Simulation summary

crystal	symmetry	case	theory	result
GeSi2O6	C222	-2.25% biaxial strain in the (001) plane	DFT-PBEsol	unit cell dimension a 5.027 Å; b-axis length 8.845 Å; lattice constant c 5.824 Å; volumetric mass density 2.882 g/cm³; mean nearest-neighbor separation 1.626 Å; lattice strain Δd/d_0 of the (001) planes 2.742 %
TaZr3Hf2N6	P3m1, no. 156	-	WC	electronic DOS in a window of about ±0.4 eV centered on the Fermi energy 0.293 states/eV per atom